Simulation summary

Na3LaO3 (space group Pm-3m) / r2SCAN's harmonic phonons / fixed-lattice zero-point renormalisation (ZPR) of the bandgap using r2SCAN phonons: -390 meV / electron–phonon band gap shift at 300 K from r2SCAN phonons, excluding thermal expansion: -427 meV